Relaxed structures from a DFT study of the gas-phase ligand exchange GaH2(CH3) + AlH3 → GaH3 + AlH2(CH3)

They can include metastable forms and fragments. Learned potentials proposed many of the starting structures.

A free molecule (1 C, 1 Ga and 5 H atoms, singlet), relaxed in ωB97X-D3(BJ):
7
pbc="F F F"
Ga -0.822 0.087 -0.667
C 0.714 -0.077 0.545
H 0.815 0.838 1.152
H 1.663 -0.254 0.018
H 0.546 -0.906 1.253
H -2.253 0.369 -0.077
H -0.662 -0.059 -2.224

The products' complex (1 Al, 1 C, 1 Ga and 8 H atoms, singlet), relaxed in ωB97X-D3(BJ):
11
pbc="F F F"
Ga 0.502 -0.465 -1.915
C 0.08 0.788 1.712
H 1 1.278 1.353
H 0.34 0.21 2.615
H -0.62 1.581 2.026
H -0.133 -1.377 -3
H 0.528 -1.33 -0.415
Al -0.712 -0.35 0.351
H -2.023 -1.226 0.461
H 1.789 0.405 -1.996
H -0.75 0.487 -1.193

The reactants' complex (1 Al, 1 C, 1 Ga and 8 H atoms, singlet), relaxed in ωB97X-D3(BJ):
11
pbc="F F F"
Ga -0.836 -0.028 0.341
C 0.404 0.245 1.829
H 0.177 1.187 2.352
H 1.445 0.288 1.474
H 0.318 -0.575 2.557
H -2.387 -0.153 0.322
H -0.389 1.043 -0.979
Al 0.275 -0.208 -1.979
H -0.203 -1.287 -0.707
H 1.85 -0.082 -1.975
H -0.654 -0.429 -3.235
